Simulation summary

DFT (r2SCAN) gives S substituting for Al at the Σ5 (310)[001] symmetric tilt grain boundary in RhAl with the CsCl structure (substitutional at an Al site 1.3 Å from the GB plane, one solute per 0.84 nm²) (remark: not checked against measurements) a bulk-to-segregation-site energy difference for the solute, substitutional in bulk RhAl as reference (negative = exothermic segregation) of -2.04 eV.